Computed values

Formula; System; Method; Remark; Average bond length for the stretching mode [angstrom]
alpha-cristobalite SiO2 (101) surface carrying 4.9 × 10¹⁴ single silanols/cm²; "band of the antisymmetric C-H stretch of CH2 bonded to C and N (the lower in wavenumber of 2 such; one mode per cell) at the reacting site after the step O-H* + Hf(NEtMe)4 → O-Hf(NEtMe)3* + HNEtMe, cell covering 1.6 square nanometres"; rev-vdW-DF2; the product may have lower forms; 1.112